Computed values

* orthorhombic Rb2ClF·2H2O (Pmm2, no. 25): r2SCAN+rVV10 magnetization M 0.0 μB/atom
* Mg2Al2GeTe3 (P21): HSE06 magnetization M 0.0 μB/atom
* tetragonal KTa9Nb4Bi2 (P4/nmm, no. 129): r2SCAN magnetization M 0.0 μB/atom
* orthorhombic lanthanum(III) tungstate (Pbcn, no. 60): HSE06 magnetization M 0.0 μB/atom
* ZrP2 (C2/m): r2SCAN magnetization M 0.0 μB/atom
* orthorhombic BaNi2P4 (Immm, no. 71): r2SCAN magnetization M 0.0 μB/atom
* Rb2(NO2)Br (Pmc21): HSE06+D3 magnetization M 0.0 μB/atom
* triclinic K6In2NHS5 (P1, no. 1): r2SCAN+rVV10 magnetization M 0.0 μB/atom
* monoclinic Mn4GaAl5 (C2/m, no. 12): r2SCAN magnetization M 1.1 μB/atom
* triclinic AgGaSi3H2Cl3 (P-1, no. 2): r2SCAN magnetization M 0.0 μB/atom
* hexagonal Gd5Pb3 (P63/mcm, no. 193): r2SCAN magnetization M 4.8 μB/atom
* CsNaZr6Co2P4S4 (R-3m): r2SCAN magnetization M 0.0 μB/atom
* rhombohedral LaBN2 (R-3c, no. 167): r2SCAN+rVV10 magnetization M 0.0 μB/atom
* tetragonal Ni6O5 (P4/mmm, no. 123): r2SCAN magnetization M 0.0 μB/atom
* cubic Ti6PdZn (Pm-3, no. 200): optB88-vdW magnetization M 0.0 μB/atom
* monoclinic LiMgZnAlS4 (Pc, no. 7): r2SCAN magnetization M 0.0 μB/atom
* monoclinic Na2BaSr6Si2S7 (P21/m, no. 11): r2SCANh magnetization M 0.0 μB/atom
* MoSi2-type Au2Al: r2SCAN magnetization M 0.0 μB/atom
* hexagonal ZnMoN2 (P63mc, no. 186): r2SCAN magnetization M 0.0 μB/atom
* CsCl-type ruthenium aluminide: r2SCAN magnetization M 0.0 μB/atom
* orthorhombic calcium manganite (Pnma, no. 62): r2SCAN+U magnetization M 0.0 μB/atom
* triclinic Na4Mg3CdH12 (P-1, no. 2): r2SCAN magnetization M 0.0 μB/atom
* Tl2WO6 (P2/c): r2SCAN+rVV10 magnetization M 0.0 μB/atom
* PbLu2Se4 (Pnma): r2SCAN+rVV10 magnetization M 0.0 μB/atom